Simulation summary

Ti₃Mn₂RuSi₃ [Amm2, no. 38] was studied in r²SCAN, where its free-carrier plasma frequency equals 2.55 eV, its vF,rms equals 2.72 ×10⁵ m/s, its electrical resistivity times electron MFP equals 22.3 ×10⁻¹⁶ Ω m², its ħω_p,min equals 0.74 eV, its maximum plasma energy ħω_p equals 3.91 eV and its product of bulk resistivity and mean free path (ρ0λ) along the optimal axis equals 10.3 ×10⁻¹⁶ Ω m².
Within r²SCAN, LaRh₆Sn₄ [P6̄m2, no. 187] is found to have a free-carrier plasma frequency of 3.19 eV, a vF,rms of 4.40 ×10⁵ m/s, an electrical resistivity times electron MFP of 22.3 ×10⁻¹⁶ Ω m², a ħω_p,min of 3.15 eV, a maximum plasma energy ħω_p of 3.28 eV and a product of bulk resistivity and mean free path (ρ0λ) along the optimal axis of 22.1 ×10⁻¹⁶ Ω m².
NbV₄In [F4̄3m, no. 216] was studied in r²SCAN, where its free-carrier plasma frequency equals 3.36 eV, its vF,rms equals 2.34 ×10⁵ m/s and its electrical resistivity times electron MFP equals 12.0 ×10⁻¹⁶ Ω m².
HoPtSi [Pnma, no. 62] was studied in r²SCAN, where its free-carrier plasma frequency equals 4.18 eV, its vF,rms equals 5.55 ×10⁵ m/s, its electrical resistivity times electron MFP equals 16.5 ×10⁻¹⁶ Ω m², its ħω_p,min equals 3.46 eV, its maximum plasma energy ħω_p equals 5.13 eV and its product of bulk resistivity and mean free path (ρ0λ) along the optimal axis equals 10.5 ×10⁻¹⁶ Ω m².